DFT results

isolated slab with 8 metal-atom layers built from bulk non-polar Pbcn HfO2 in the (011) orientation, reference cell for hkl: 4.9 × 5.7 × 5.2 Å, adsorbate loading per face: 3 H2O per 38 Å² / r²SCAN+rVV10 (remark: not checked against measurements) / ECN of cation layer 1 from each surface, averaged over the two sides 5.7 / ECN of cation layer 2 from each surface, averaged over the two sides 5.8 / ECN of cation layer 3 from each surface, averaged over the two sides 5.8 / ECN of cation layer 4 from each surface, averaged over the two sides 5.9